Sr6ScGa(BO3)6 (R-3, rhombohedral) by r²SCAN → isochoric specific heat at 298 K 0.541 J/(g K)
intermetallic Li2AgSn2 (I41/amd, tetragonal), holes by r2SCAN+SOC (remark: The undoped crystal's own electrons and holes change the coefficient by 10 μV/K or more up to 10²¹ per cm³ at 300 K, up to 10²¹ at 600 K and up to 10²¹ at 900 K, and the second set's often at heavier doping and lower temperature too. Those values hang on the overlap, and on giving electrons and holes the same relaxation time. r2SCAN can close a real gap) → Seebeck coefficient at 900 K (doping 1e+18 per cm³) 14 μV/K, Seebeck coefficient at 900 K (doping 1e+19 per cm³) 14 μV/K, Seebeck coefficient at 900 K (doping 1e+20 per cm³) 14 μV/K, Seebeck coefficient at 900 K (doping 1e+21 per cm³) 13 μV/K